DFT (r2SCAN) predicts that the (101) surface of PrTiN2 (space group Pmmn) has a surface energy per unit area of 1.45 J m-2.
DFT (r2SCAN) gives the alpha-MnS (100) surface (space group Fm-3m) a surface energy per unit area of 0.44 J m-2.
DFT (r2SCAN) predicts that the LiNb2O5 (011) surface (space group Cmcm) has a surface energy per unit area of 0.96 J m-2.
DFT (r2SCAN) gives the Sc2Ir (110) surface (space group Fd-3m) a surface energy per unit area of 1.52 J m-2.
DFT (r2SCAN) predicts that the Co5SiB2 (111) surface (space group I4/mcm) has a surface energy per unit area of 2.53 J m-2.
DFT (r2SCAN) predicts that the GdCo2Ni2B (021) surface (space group Cmm2) has a surface energy per unit area of 2.04 J m-2.
r2SCAN+rVV10 gives the Ag3BiTe4 (110) surface (space group C2/m) a surface energy per unit area of 0.42 J m-2.
DFT (r2SCAN) predicts that the (100) surface of HfPdAl (space group Amm2) has a surface energy per unit area of 1.78 J m-2.
DFT (r2SCAN) gives the Fe6Al2B (11-20) surface (space group P-62m) a surface energy per unit area of 2.16 J m-2.
DFT (r2SCAN) gives the Zr2TiC2 (001) surface (space group C2/m) a surface energy per unit area of 2.04 J m-2.
DFT (r2SCAN) predicts that the (01-11) surface of Mg2Rh3Bi (space group P-3m1) has a surface energy per unit area of 1.33 J m-2.
DFT (r2SCAN) predicts that the MnGa2 (001) surface (space group P-1) has a surface energy per unit area of 0.89 J m-2.
DFT (r2SCAN) gives the calcium ferrite-type CaAl2O4 (101) surface (space group Pnma) a surface energy per unit area of 1.71 J m-2.
DFT (r2SCAN) predicts that the (310) surface of PrMnO4 (space group I41/amd) has a surface energy per unit area of 0.70 J m-2.
DFT (r2SCAN) gives the MoSi2-type OsAl2 (001) surface a surface energy per unit area of 2.13 J m-2.
DFT (r2SCAN) predicts that the Ti2MnFe3 (21-30) surface (space group P63/mmc) has a surface energy per unit area of 2.57 J m-2.
DFT (r2SCAN) predicts that the (103) surface of BaBe2N2 (space group I4/mcm) has a surface energy per unit area of 0.96 J m-2.
DFT (r2SCAN) predicts that the Na3ScCl6 (10-1) surface (space group P21/c) has a surface energy per unit area of 0.25 J m-2.
DFT (r2SCAN) gives the (01-12) surface of Sc2C (space group P-3m1) a surface energy per unit area of 1.26 J m-2.
DFT (r2SCAN) gives the BaSO4-type NaBH4 (210) surface a surface energy per unit area of 0.15 J m-2.
DFT (r2SCAN) gives the Hf4TcZn3 (001) surface (space group P4/mmm) a surface energy per unit area of 1.74 J m-2.
DFT (r2SCAN) gives the skutterudite NiAs3 (310) surface (spin-restricted) a surface energy per unit area of 0.69 J m-2.
DFT (r2SCAN) predicts that the (001) surface of Ca5Ac2 (space group I4/mmm) has a surface energy per unit area of 0.48 J m-2.
DFT (r2SCAN) predicts that the Mn5Co2 (111) surface (space group C2/m) has a surface energy per unit area of 2.08 J m-2.